DFT results

Task: estimate the HSE06+D3 result for In4Ba5Te4S7 [Imm2, No. 44].
Answer: E_form -1.5 eV per atom

Q: What does r2SCAN give for Sn4Zr8CN3 [P-3m1, No. 164]?
A: The E_form is -1.1 eV per atom.